Calculated properties

Task: estimate the DLPNO-CCSD(T)/CBS//B3LYP-D4 plus ωB97M-V/SMD solvation result for Si–C bond cleavage by aqueous OH⁻ in the low-k organosilicate cluster model SiF3-CH3 (1 further explicit water, etchant at 1 mol/L, associative path) (remark: this method missed its lab check; the change with temperature is unreliable; with so few waters the separated reactants lie too high, so the etchant seems too reactive).
Answer: log10 of the Eyring rate per bond in s⁻¹ (80 °C, 1 mol/L of etchant) -10.1

Q: What does PBE0-D3(BJ)/SMD//B3LYP-D4 give for the aqueous cleavage of the Si-O bond of Si(OSi(OH)3)2(OH)-OSi(OH)3 (a cluster model of SiO2) by water (3 further explicit waters, in pure water, associative path) (remark: this method missed its lab check; the change with temperature is unreliable)?
A: The log10 of the Eyring rate per bond in s⁻¹ (80 °C, in pure water) is -0.8 and the log10 of the Eyring rate per bond in s⁻¹ (160 °C, in pure water) is -0.2.